Computed values

When gaseous La(vinyl)3 (name: trivinyllanthanum) is calculated with binary-encounter-Bethe (BEB) theory on Hartree-Fock orbitals with an ωB97M-V threshold (remark: not checked against measurements), the Maxwellian EII rate coefficient at kT_e = 2 eV is 9.8e-16 m³/s, the Maxwellian EII rate coefficient at kT_e = 3 eV is 6.6e-15 m³/s, the Maxwellian EII rate coefficient at kT_e = 5 eV is 3.6e-14 m³/s and the Maxwellian EII rate coefficient at kT_e = 10 eV is 1.6e-13 m³/s.
We ran binary-encounter-Bethe (BEB) theory on G0W0 levels//ωB97X-D3(BJ) on gaseous MeNHNH2 (name: methylhydrazine) (remark: not checked against measurements) and found that its Maxwellian EII rate coefficient at kT_e = 2 eV is 2.2e-16 m³/s, its Maxwellian EII rate coefficient at kT_e = 3 eV is 1.7e-15 m³/s, its Maxwellian EII rate coefficient at kT_e = 5 eV is 1.1e-14 m³/s and its Maxwellian EII rate coefficient at kT_e = 10 eV is 5.6e-14 m³/s.
We ran binary-encounter-Bethe (BEB) theory on G0W0 levels//ωB97X-D3(BJ) on gaseous SeOCl (name: chlorooxoselenium) (remark: not checked against measurements) and found that its Maxwellian EII rate coefficient at kT_e = 2 eV is 1.7e-16 m³/s, its Maxwellian EII rate coefficient at kT_e = 3 eV is 1.5e-15 m³/s, its Maxwellian EII rate coefficient at kT_e = 5 eV is 1.1e-14 m³/s and its Maxwellian EII rate coefficient at kT_e = 10 eV is 5.8e-14 m³/s.
When gaseous GeH2(CF3) (name: dihydrido(trifluoromethyl)germanium) is calculated with binary-encounter-Bethe (BEB) theory on G0W0 levels//ωB97X-D3(BJ) (remark: not checked against measurements), the Maxwellian EII rate coefficient at kT_e = 2 eV is 1.6e-16 m³/s, the Maxwellian EII rate coefficient at kT_e = 3 eV is 1.3e-15 m³/s, the Maxwellian EII rate coefficient at kT_e = 5 eV is 9e-15 m³/s and the Maxwellian EII rate coefficient at kT_e = 10 eV is 5.2e-14 m³/s.
When gaseous Ni(OH)(dmamp) (name: (1-dimethylamino-2-methyl-2-propoxo)(hydroxo)nickel) is calculated with binary-encounter-Bethe (BEB) theory on Hartree-Fock orbitals with an ωB97M-V threshold (remark: not checked against measurements; its ionization threshold is unsure), the Maxwellian EII rate coefficient at kT_e = 2 eV is 3.1e-16 m³/s, the Maxwellian EII rate coefficient at kT_e = 3 eV is 2.9e-15 m³/s, the Maxwellian EII rate coefficient at kT_e = 5 eV is 2.2e-14 m³/s and the Maxwellian EII rate coefficient at kT_e = 10 eV is 1.3e-13 m³/s.
We ran binary-encounter-Bethe (BEB) theory on G0W0 levels//ωB97X-D3(BJ) on gaseous SeF (name: selenium monofluoride) (remark: not checked against measurements) and found that its Maxwellian EII rate coefficient at kT_e = 2 eV is 1.7e-16 m³/s, its Maxwellian EII rate coefficient at kT_e = 3 eV is 1.3e-15 m³/s, its Maxwellian EII rate coefficient at kT_e = 5 eV is 7.5e-15 m³/s and its Maxwellian EII rate coefficient at kT_e = 10 eV is 3.7e-14 m³/s.
We ran binary-encounter-Bethe (BEB) theory on G0W0 levels//ωB97X-D3(BJ) on gaseous PH(iPr) (name: hydrido(isopropyl)phosphorus) (remark: not checked against measurements) and found that its Maxwellian EII rate coefficient at kT_e = 2 eV is 4.1e-16 m³/s, its Maxwellian EII rate coefficient at kT_e = 3 eV is 3.1e-15 m³/s, its Maxwellian EII rate coefficient at kT_e = 5 eV is 1.9e-14 m³/s and its Maxwellian EII rate coefficient at kT_e = 10 eV is 9.7e-14 m³/s.
We ran binary-encounter-Bethe (BEB) theory on G0W0 levels//ωB97X-D3(BJ) on gaseous TaF3(NH2) (name: amidotrifluorotantalum) (remark: not checked against measurements) and found that its Maxwellian EII rate coefficient at kT_e = 2 eV is 2.8e-16 m³/s, its Maxwellian EII rate coefficient at kT_e = 3 eV is 1.8e-15 m³/s, its Maxwellian EII rate coefficient at kT_e = 5 eV is 1.1e-14 m³/s and its Maxwellian EII rate coefficient at kT_e = 10 eV is 6.2e-14 m³/s.
We ran binary-encounter-Bethe (BEB) theory on G0W0 levels//ωB97X-D3(BJ) on gaseous MoCpMe(CO)3 (name: tricarbonyl(cyclopentadienyl)(methyl)molybdenum) (remark: not checked against measurements) and found that its Maxwellian EII rate coefficient at kT_e = 2 eV is 1.3e-15 m³/s, its Maxwellian EII rate coefficient at kT_e = 3 eV is 8.2e-15 m³/s, its Maxwellian EII rate coefficient at kT_e = 5 eV is 4.5e-14 m³/s and its Maxwellian EII rate coefficient at kT_e = 10 eV is 2.1e-13 m³/s.
We ran binary-encounter-Bethe (BEB) theory on G0W0 levels//ωB97X-D3(BJ) on gaseous ZnEt(NMe2) (name: (dimethylamido)(ethyl)zinc) (remark: not checked against measurements) and found that its Maxwellian EII rate coefficient at kT_e = 2 eV is 6.7e-16 m³/s, its Maxwellian EII rate coefficient at kT_e = 3 eV is 4.4e-15 m³/s, its Maxwellian EII rate coefficient at kT_e = 5 eV is 2.5e-14 m³/s and its Maxwellian EII rate coefficient at kT_e = 10 eV is 1.2e-13 m³/s.
When gaseous SnCl2(OH2) (name: aquadichlorotin) is calculated with binary-encounter-Bethe (BEB) theory on G0W0 levels//ωB97X-D3(BJ) (remark: not checked against measurements), the Maxwellian EII rate coefficient at kT_e = 2 eV is 4.2e-16 m³/s, the Maxwellian EII rate coefficient at kT_e = 3 eV is 3.4e-15 m³/s, the Maxwellian EII rate coefficient at kT_e = 5 eV is 2.2e-14 m³/s and the Maxwellian EII rate coefficient at kT_e = 10 eV is 1.1e-13 m³/s.
When gaseous RhOI (name: iodooxorhodium) is calculated with binary-encounter-Bethe (BEB) theory on G0W0 levels//ωB97X-D3(BJ) (remark: not checked against measurements), the Maxwellian EII rate coefficient at kT_e = 2 eV is 5.7e-16 m³/s, the Maxwellian EII rate coefficient at kT_e = 3 eV is 4e-15 m³/s, the Maxwellian EII rate coefficient at kT_e = 5 eV is 2.3e-14 m³/s and the Maxwellian EII rate coefficient at kT_e = 10 eV is 1e-13 m³/s.
When gaseous c-C5F8 (name: octafluorocyclopentene) is calculated with binary-encounter-Bethe (BEB) theory on G0W0 levels//ωB97X-D3(BJ) (remark: not checked against measurements), the Maxwellian EII rate coefficient at kT_e = 2 eV is 5.5e-17 m³/s, the Maxwellian EII rate coefficient at kT_e = 3 eV is 7.5e-16 m³/s, the Maxwellian EII rate coefficient at kT_e = 5 eV is 8e-15 m³/s and the Maxwellian EII rate coefficient at kT_e = 10 eV is 6.4e-14 m³/s.
When gaseous TaCl4(hfac) (name: tetrachloro(hexafluoroacetylacetonato)tantalum) is calculated with binary-encounter-Bethe (BEB) theory on G0W0 levels//ωB97X-D3(BJ) (remark: not checked against measurements), the Maxwellian EII rate coefficient at kT_e = 2 eV is 4.1e-16 m³/s, the Maxwellian EII rate coefficient at kT_e = 3 eV is 4.2e-15 m³/s, the Maxwellian EII rate coefficient at kT_e = 5 eV is 3.3e-14 m³/s and the Maxwellian EII rate coefficient at kT_e = 10 eV is 2e-13 m³/s.
We ran binary-encounter-Bethe (BEB) theory on G0W0 levels//ωB97X-D3(BJ) on gaseous CClBrI (name: bromochloroiodomethyl radical) (remark: not checked against measurements) and found that its Maxwellian EII rate coefficient at kT_e = 2 eV is 6.1e-16 m³/s, its Maxwellian EII rate coefficient at kT_e = 3 eV is 4.5e-15 m³/s, its Maxwellian EII rate coefficient at kT_e = 5 eV is 2.6e-14 m³/s and its Maxwellian EII rate coefficient at kT_e = 10 eV is 1.2e-13 m³/s.
When gaseous P(SiMe3)Cl2 (name: dichloro(trimethylsilyl)phosphine) is calculated with binary-encounter-Bethe (BEB) theory on G0W0 levels//ωB97X-D3(BJ) (remark: not checked against measurements), the Maxwellian EII rate coefficient at kT_e = 2 eV is 6.3e-16 m³/s, the Maxwellian EII rate coefficient at kT_e = 3 eV is 5.1e-15 m³/s, the Maxwellian EII rate coefficient at kT_e = 5 eV is 3.4e-14 m³/s and the Maxwellian EII rate coefficient at kT_e = 10 eV is 1.7e-13 m³/s.
When gaseous Se(vinyl)Cl (name: chloro(vinyl)selenium) is calculated with binary-encounter-Bethe (BEB) theory on G0W0 levels//ωB97X-D3(BJ) (remark: not checked against measurements), the Maxwellian EII rate coefficient at kT_e = 2 eV is 5e-16 m³/s, the Maxwellian EII rate coefficient at kT_e = 3 eV is 3.5e-15 m³/s, the Maxwellian EII rate coefficient at kT_e = 5 eV is 2.1e-14 m³/s and the Maxwellian EII rate coefficient at kT_e = 10 eV is 9.9e-14 m³/s.
When gaseous Ga(NH2)3 (name: triamidogallium) is calculated with binary-encounter-Bethe (BEB) theory on G0W0 levels//ωB97X-D3(BJ) (remark: not checked against measurements), the Maxwellian EII rate coefficient at kT_e = 2 eV is 3.9e-16 m³/s, the Maxwellian EII rate coefficient at kT_e = 3 eV is 2.8e-15 m³/s, the Maxwellian EII rate coefficient at kT_e = 5 eV is 1.7e-14 m³/s and the Maxwellian EII rate coefficient at kT_e = 10 eV is 8.1e-14 m³/s.
When gaseous InCl(NEtMe) (name: chloro(ethylmethylamido)indium) is calculated with binary-encounter-Bethe (BEB) theory on G0W0 levels//ωB97X-D3(BJ) (remark: not checked against measurements), the Maxwellian EII rate coefficient at kT_e = 2 eV is 7.8e-16 m³/s, the Maxwellian EII rate coefficient at kT_e = 3 eV is 5.4e-15 m³/s, the Maxwellian EII rate coefficient at kT_e = 5 eV is 3.1e-14 m³/s and the Maxwellian EII rate coefficient at kT_e = 10 eV is 1.5e-13 m³/s.
We ran binary-encounter-Bethe (BEB) theory on G0W0 levels//ωB97X-D3(BJ) on gaseous Cr(CO)5(N2) (name: pentacarbonyl(dinitrogen)chromium) (remark: not checked against measurements) and found that its Maxwellian EII rate coefficient at kT_e = 2 eV is 6.6e-16 m³/s, its Maxwellian EII rate coefficient at kT_e = 3 eV is 4e-15 m³/s, its Maxwellian EII rate coefficient at kT_e = 5 eV is 2.3e-14 m³/s and its Maxwellian EII rate coefficient at kT_e = 10 eV is 1.3e-13 m³/s.
When gaseous WO2S (name: dioxosulfidotungsten) is calculated with binary-encounter-Bethe (BEB) theory on G0W0 levels//ωB97X-D3(BJ) (remark: not checked against measurements), the Maxwellian EII rate coefficient at kT_e = 2 eV is 3.2e-16 m³/s, the Maxwellian EII rate coefficient at kT_e = 3 eV is 2.7e-15 m³/s, the Maxwellian EII rate coefficient at kT_e = 5 eV is 1.7e-14 m³/s and the Maxwellian EII rate coefficient at kT_e = 10 eV is 8.5e-14 m³/s.
When gaseous AuMe3(PMe3) (name: trimethyl(trimethylphosphine)gold) is calculated with binary-encounter-Bethe (BEB) theory on G0W0 levels//ωB97X-D3(BJ) (remark: not checked against measurements), the Maxwellian EII rate coefficient at kT_e = 2 eV is 1.2e-15 m³/s, the Maxwellian EII rate coefficient at kT_e = 3 eV is 8.2e-15 m³/s, the Maxwellian EII rate coefficient at kT_e = 5 eV is 4.8e-14 m³/s and the Maxwellian EII rate coefficient at kT_e = 10 eV is 2.3e-13 m³/s.
We ran binary-encounter-Bethe (BEB) theory on G0W0 levels//ωB97X-D3(BJ) on gaseous TiCl2(OH)2 (name: dichlorodihydroxotitanium) (remark: not checked against measurements) and found that its Maxwellian EII rate coefficient at kT_e = 2 eV is 2.3e-16 m³/s, its Maxwellian EII rate coefficient at kT_e = 3 eV is 2.3e-15 m³/s, its Maxwellian EII rate coefficient at kT_e = 5 eV is 1.7e-14 m³/s and its Maxwellian EII rate coefficient at kT_e = 10 eV is 9.5e-14 m³/s.
When gaseous SbH2Ph (name: dihydrido(phenyl)antimony) is calculated with binary-encounter-Bethe (BEB) theory on G0W0 levels//ωB97X-D3(BJ) (remark: not checked against measurements), the Maxwellian EII rate coefficient at kT_e = 2 eV is 8.2e-16 m³/s, the Maxwellian EII rate coefficient at kT_e = 3 eV is 5.8e-15 m³/s, the Maxwellian EII rate coefficient at kT_e = 5 eV is 3.3e-14 m³/s and the Maxwellian EII rate coefficient at kT_e = 10 eV is 1.6e-13 m³/s.
When gaseous PtO3 (name: platinum trioxide) is calculated with binary-encounter-Bethe (BEB) theory on G0W0 levels//ωB97X-D3(BJ) (remark: not checked against measurements), the Maxwellian EII rate coefficient at kT_e = 2 eV is 8.8e-17 m³/s, the Maxwellian EII rate coefficient at kT_e = 3 eV is 9.9e-16 m³/s, the Maxwellian EII rate coefficient at kT_e = 5 eV is 8.3e-15 m³/s and the Maxwellian EII rate coefficient at kT_e = 10 eV is 5.2e-14 m³/s.
We ran binary-encounter-Bethe (BEB) theory on G0W0 levels//ωB97X-D3(BJ) on gaseous PtS (name: platinum monosulfide) (remark: not checked against measurements) and found that its Maxwellian EII rate coefficient at kT_e = 2 eV is 6.4e-16 m³/s, its Maxwellian EII rate coefficient at kT_e = 3 eV is 4.3e-15 m³/s, its Maxwellian EII rate coefficient at kT_e = 5 eV is 2.3e-14 m³/s and its Maxwellian EII rate coefficient at kT_e = 10 eV is 9.7e-14 m³/s.
When gaseous CF3CH2OH (name: 2,2,2-trifluoroethanol) is calculated with binary-encounter-Bethe (BEB) theory on G0W0 levels//ωB97X-D3(BJ) (remark: not checked against measurements), the Maxwellian EII rate coefficient at kT_e = 2 eV is 4.1e-17 m³/s, the Maxwellian EII rate coefficient at kT_e = 3 eV is 5.4e-16 m³/s, the Maxwellian EII rate coefficient at kT_e = 5 eV is 5.4e-15 m³/s and the Maxwellian EII rate coefficient at kT_e = 10 eV is 4.1e-14 m³/s.
When gaseous TaF5(PH3) (name: pentafluoro(phosphine)tantalum) is calculated with binary-encounter-Bethe (BEB) theory on G0W0 levels//ωB97X-D3(BJ) (remark: not checked against measurements), the Maxwellian EII rate coefficient at kT_e = 2 eV is 6.4e-17 m³/s, the Maxwellian EII rate coefficient at kT_e = 3 eV is 9.1e-16 m³/s, the Maxwellian EII rate coefficient at kT_e = 5 eV is 9.2e-15 m³/s and the Maxwellian EII rate coefficient at kT_e = 10 eV is 6.6e-14 m³/s.
We ran binary-encounter-Bethe (BEB) theory on G0W0 levels//ωB97X-D3(BJ) on gaseous SiFI2 (name: fluorodiiodosilyl radical) (remark: not checked against measurements) and found that its Maxwellian EII rate coefficient at kT_e = 2 eV is 6.9e-16 m³/s, its Maxwellian EII rate coefficient at kT_e = 3 eV is 5e-15 m³/s, its Maxwellian EII rate coefficient at kT_e = 5 eV is 2.8e-14 m³/s and its Maxwellian EII rate coefficient at kT_e = 10 eV is 1.3e-13 m³/s.
We ran binary-encounter-Bethe (BEB) theory on G0W0 levels//ωB97X-D3(BJ) on gaseous BMe2(NC4H8) (name: dimethyl(pyrrolidino)borane) (remark: not checked against measurements) and found that its Maxwellian EII rate coefficient at kT_e = 2 eV is 4.6e-16 m³/s, its Maxwellian EII rate coefficient at kT_e = 3 eV is 3.9e-15 m³/s, its Maxwellian EII rate coefficient at kT_e = 5 eV is 2.7e-14 m³/s and its Maxwellian EII rate coefficient at kT_e = 10 eV is 1.5e-13 m³/s.
When gaseous ZrCl4(NH3) (name: amminetetrachlorozirconium) is calculated with binary-encounter-Bethe (BEB) theory on G0W0 levels//ωB97X-D3(BJ) (remark: not checked against measurements), the Maxwellian EII rate coefficient at kT_e = 2 eV is 4e-16 m³/s, the Maxwellian EII rate coefficient at kT_e = 3 eV is 4e-15 m³/s, the Maxwellian EII rate coefficient at kT_e = 5 eV is 2.8e-14 m³/s and the Maxwellian EII rate coefficient at kT_e = 10 eV is 1.5e-13 m³/s.
We ran binary-encounter-Bethe (BEB) theory on G0W0 levels//ωB97X-D3(BJ) on gaseous NbO(OMe)2 (name: dimethoxooxoniobium) (remark: not checked against measurements) and found that its Maxwellian EII rate coefficient at kT_e = 2 eV is 5.3e-16 m³/s, its Maxwellian EII rate coefficient at kT_e = 3 eV is 3.7e-15 m³/s, its Maxwellian EII rate coefficient at kT_e = 5 eV is 2.2e-14 m³/s and its Maxwellian EII rate coefficient at kT_e = 10 eV is 1.1e-13 m³/s.